DFT results

Compound  Space group  Case  Theory  Remark  Result
cubic BiTiBaNaO6  #216  -2% uniaxial strain along [001]  PET-OMAD-S (machine-learned potential)  -  cell volume per atom 13 Å3/atom
CuBiAsCl  R3m  at 3 GPa  PBE+D3(BJ)  -  cell volume per atom 25 Å3/atom
cubic ordered Ta0.5Nb0.5C  #227  -  PET-MAD-S 1.6 (machine-learned potential)  -  bulk modulus B 230 GPa
orthorhombic TiSnPb2O6  #44  -  LAK  -  directionally averaged hole effective mass (harmonic mean) 0.714 m_e
rhombohedral ordered Sc0.4In0.2Al0.4N  #166  +1.5% biaxial strain in the (0001) plane  GGA-PBEsol  -  directionally averaged hole effective mass (harmonic mean) 0.613 m_e; strain energy 7.105 meV per atom; average in-plane stress (tensile positive) 7.397 GPa
orthorhombic ordered PbZr0.5Ti0.5O3  #25  -  PBEsol0  -  calculated Eg 4.4 eV
beta-PbLi  #221  -  PET-MAD-S 1.6 (machine-learned potential)  -  VRH shear modulus G 10.25 GPa; modulus of elasticity (Hill average) 28.05 GPa; second-order elastic constant C11 47.30 GPa; second-order elastic constant C12 29.61 GPa; second-order elastic constant C44 11.31 GPa; ν_VRH 0.368
rhombohedral ordered Hf0.6Zr0.4O2  #166  +4.5% biaxial strain in the (10-10) plane  GGA-PBEsol  -  directionally averaged hole effective mass (harmonic mean) 0.711 m_e; strain energy 43.54 meV per atom; average in-plane stress (tensile positive) 14.09 GPa
rhombohedral Hg3PbSe2Te2  #160  -  PET-OMat-S (machine-learned potential)  -  cell volume per atom 28 Å3/atom
AlCr2C MAX phase  -  -  GGA-PBEsol  -  electronic DOS in a window of about ±0.2 eV centered on the Fermi energy 0.805 states/eV per atom
Co4Ni4Si3Ge  Pm  -2% uniaxial strain along [010]  GGA-PBEsol  doubtful  electronic DOS in a window of about ±0.4 eV centered on the Fermi energy 0.770 states/eV per atom
orthorhombic ZrY2O5  #62  -  GGA-PBEsol  -  cell volume per atom 14 Å3/atom
orthorhombic SnCuAg2  #25  -  GGA-PBEsol  -  electronic DOS in a window of about ±0.2 eV centered on the Fermi energy 0.267 states/eV per atom
rhombohedral CuAgCl2  #166  -  HSE06+D3(BJ)  doubtful: the step to a band edge, which was taken from another method's bands, may not hold here  calculated smallest direct gap 1.935 eV
Fe4C  Pm-3m  -  DFT-LDA  -  cell volume per atom 10 Å3/atom
cubic ZrZnLa2O6  #225  -  GGA-PBEsol  -  calculated smallest direct gap 2.273 eV